Simulation summary

[RPBE//r²SCAN+rVV10] 4H-SiC(0001), with one H on each top Si atom, after adsorbing 2.0 HF per nm², 0.98 nm² cell (remark: a rebuilt layer, which a real surface needn't reach; on the hexagonally stacked one of this polytype's two terraces; r2SCAN+rVV10 missed its lab check on level shifts): modification-induced vacuum level shift, measured against the potential deep inside the slab = 0.22 eV